Simulation summary

With HSE06, we obtain for MgGeS₃ (Pnma, no. 62) a calculated energy band gap of 1.09 eV.
Calculations on ZrVW (Imma, no. 74) with optB86b-vdW yield a calculated energy band gap of 0.00 eV.